First-principles data

We ran r2SCAN+rVV10 on monoclinic C₃H₃AgN₂O₃S (space group P2₁/c, monoclinic) and found that its electron effective mass m* is 1.80 m0. When triclinic KSnS₃ (space group P1̄, triclinic) is calculated with r2SCAN+rVV10, the electron effective mass m* is 0.75 m0.